Simulation summary

HfMoTa2Si4 [Pmmm, #47] by DFT (PBEsol) -> volume 15.5 Å³ per atom
Pb2SnSTe2 [I4/mmm], at 4.5 GPa by PET-OMat-S (machine-learned potential) -> volume 29.5 Å³ per atom
Mo5Ni6Al [Immm, #71] by DFT (PBEsol) -> volume 12.7 Å³ per atom
ordered AgSn0.5Ge0.5Te2 [Fmm2, #42] by vdW-DF2 -> volume 37.3 Å³ per atom
FeCo2Ga3 [P4/mmm, #123] by DFT (PBEsol) -> volume 11.5 Å³ per atom
WSTe [P6_3mc, #186] by rev-vdW-DF2 -> volume 21.2 Å³ per atom
CaRhF6 [R-3, #148] by SevenNet-l3i5 (machine-learned potential) -> volume 15.8 Å³ per atom
TiVN2 [R-3m, #166], -0.75% isotropic strain within the (0001) plane by r2SCAN meta-GGA -> volume 9.0 Å³ per atom
SrNiCl6 [R-3, #148] by PET-OMAD-S (machine-learned potential) -> volume 23.4 Å³ per atom
Mo15Sn2Se19 [R-3c, #167], -3% isotropic strain within the (0001) plane by r2SCAN meta-GGA -> volume 21.7 Å³ per atom
Sc2FeAl4Sn2 [I4/mmm, #139] by revTPSS -> volume 18.6 Å³ per atom
KNaMnCl6 [P312, #149] by DFT (PBEsol) -> volume 27.9 Å³ per atom
chalcopyrite CuBSe2 [I-42d], -0.5% biaxial strain in the (100) plane by PET-OMat-S (machine-learned potential) -> volume 17.1 Å³ per atom
InAg2Sn4 [C2/m, #12] by PET-OMat-S (machine-learned potential) -> volume 25.9 Å³ per atom
La4IrRh3Au2 [Cm, #8] by DFT (PBEsol) -> volume 22.3 Å³ per atom
Pd2GeSe6 [C2/m, #12] by r²SCAN+D3(BJ) -> volume 20.8 Å³ per atom